[DFT (PBEsol)] tetragonal EuZnSbF (space group No. 129): softest optical mode frequency at q = 0 (negative if unstable) = 50.28 1/cm
[PET-MAD-S 1.6 (machine-learned potential)] monoclinic In3BiTe (space group No. 11) (remark: doubtful: it relaxed to a cell whose proportions differ from the given one's by over 8%): softest optical mode frequency at q = 0 (negative if unstable) = 17.68 1/cm